DFT results

Within PBE, SnZrS4 (C2/m) (remark: doubtful: it includes the strain energy of another functional's geometry) is found to have a formation energy of -0.9 eV per atom.
Within r2SCAN, WMo3SSe7 (P3m1) (remark: doubtful: it includes the strain energy of another functional's geometry) is found to have a formation energy of -0.7 eV per atom.
Within optB86b-vdW, SnSi2CGe2 (P3m1) is found to have a formation energy of 0.3 eV per atom.
Within AM05, ordered RuNi3Ge0.5Si1.5 (Pm) (remark: doubtful: it includes the strain energy of another functional's geometry) is found to have a formation energy of -0.5 eV per atom.
Within PBEsol, CuHV2O6 (R3) is found to have a formation energy of -1.7 eV per atom.
Within PBEsol, Al2NiRh (P4/mmm) is found to have a formation energy of -0.8 eV per atom.
Experiment gives BiCuTe2 (phase not stated) a formation enthalpy of -61.3 kJ/mol (298 K, EMF). BiCuTe2 (R-3m) was studied in LDA, where its formation energy equals 0.0 eV per atom.
ordered In0.25Sc0.25Al0.5N (P-42m) was studied in PET-OMat-S (machine-learned potential), where its formation energy equals -1.0 eV per atom.
Within r2SCAN, Ba3HfZr2O9 (Cmmm) (remark: doubtful: it includes the strain energy of another functional's geometry) is found to have a formation energy of -3.7 eV per atom.
Within PET-MAD-S 1.6 (machine-learned potential), ZrSi5N8 (Pm) is found to have a formation energy of -1.2 eV per atom.
SbVSe4 (P-6m2) was studied in SCAN (remark: doubtful: it includes the strain energy of another functional's geometry), where its formation energy equals -0.3 eV per atom.
PdCo2Si6 (Immm) was studied in PBE (remark: doubtful: it includes the strain energy of another functional's geometry), where its formation energy equals -0.4 eV per atom.